* triclinic MgZnSeS in No. 1, -1.2% biaxial strain in the (001) plane: DFT-r2SCAN calculated lowest direct band-gap energy E_dir 2.455 eV
* monoclinic CuAgSn2N2O2 in No. 6: DFT-HSE06 calculated lowest direct band-gap energy E_dir 2.078 eV
* monoclinic AlSBr in No. 12: M11-L calculated lowest direct band-gap energy E_dir 3.784 eV
* trigonal MgZn5Se6 in No. 156, on the lattice of MgZn5S6: DD-r²SCANH calculated lowest direct band-gap energy E_dir 3.724 eV